We ran binary-encounter-Bethe (BEB) theory on G0W0 levels//ωB97X-D3(BJ) on gaseous MoBr(CO) (name: bromo(carbonyl)molybdenum) (remark: not checked against measurements) and found that its electron-impact TICS at 10 eV is 0.396 Å², its electron-impact TICS at 12 eV is 1.74 Å², its electron-impact TICS at 15 eV is 3.92 Å², its electron-impact TICS at 20 eV is 6.85 Å², its electron-impact TICS at 30 eV is 10.6 Å² and its electron-impact TICS at 50 eV is 13.2 Å².
We ran binary-encounter-Bethe (BEB) theory on Hartree-Fock orbitals with an ωB97M-V threshold on gaseous Ni(PF3)2 (name: bis(trifluorophosphine)nickel) (remark: not checked against measurements; its ionization threshold is unsure) and found that its electron-impact TICS at 10 eV is 0.196 Å², its electron-impact TICS at 12 eV is 0.558 Å², its electron-impact TICS at 15 eV is 1.15 Å² and its electron-impact TICS at 20 eV is 2.36 Å².
When gaseous isoprene (name: 2-methyl-1,3-butadiene) is calculated with binary-encounter-Bethe (BEB) theory on G0W0 levels//ωB97X-D3(BJ) (remark: not checked against measurements), the electron-impact TICS at 10 eV is 0.180 Å², the electron-impact TICS at 12 eV is 0.625 Å², the electron-impact TICS at 15 eV is 1.89 Å², the electron-impact TICS at 20 eV is 4.80 Å², the electron-impact TICS at 30 eV is 9.14 Å² and the electron-impact TICS at 50 eV is 12.6 Å².
We ran binary-encounter-Bethe (BEB) theory on G0W0 levels//ωB97X-D3(BJ) on gaseous TiClI (name: chloroiodotitanium) (remark: not checked against measurements) and found that its electron-impact TICS at 10 eV is 0.0891 Å², its electron-impact TICS at 12 eV is 1.18 Å², its electron-impact TICS at 15 eV is 3.67 Å², its electron-impact TICS at 20 eV is 6.91 Å², its electron-impact TICS at 30 eV is 10.6 Å² and its electron-impact TICS at 50 eV is 12.8 Å².